First-principles data

Task: estimate the DFT (r2SCAN) result for an O vacancy in a stack of orthorhombic Hf0.5Zr0.5O2 between TiN(111) electrodes (distance to the outermost electrode plane 1.1 Å, interface 1, neighbours: 3 Ti, 1 Zr, sheet density 6.3×10¹³ cm⁻²) (remark: one site in one model).
Answer: change in the electrode's Bader electron count caused by the defect 0.82 and d_min(Zr–Ti) across the vacancy 2.96 Å

Task: estimate the DFT (r2SCAN) result for an oxygen vacancy in a stack of (001)-oriented monoclinic HfO₂ between two TiN(111) electrodes (distance to the outermost electrode plane 2.1 Å, interface 1, neighbours: 2 Hf, 1 Ti, sheet density 6.3×10¹³ cm⁻²) (remark: one site in one model).
Answer: change in the electrode's Bader electron count caused by the defect -0.06 and d_min(Hf–Ti) across the vacancy 2.94 Å